Simulation summary

## theta-alumina [C2/m], Hf_Al-V_O, charge 0, spin 1/2, on the Al site with 6 O at a mean 1.93 Å and the O site with 3 Al at a mean 1.79 Å, about Cs symmetry, nucleus: O with 3 Al at 1.78 to 1.87 Å, 3.95 Å from the atom with the most spin, mean of 2 alike
HSE06 results
oxygen-17 hyperfine interaction tensor eigenvalue closest to zero: 1.21 MHz
¹⁷O HFC principal value A_ii (second largest in magnitude): -1.24 MHz
¹⁷O HFC principal value A_ii (greatest in magnitude): 2.17 MHz
core-polarization contribution to the ¹⁷O isotropic hyperfine coupling constant: 0.25 MHz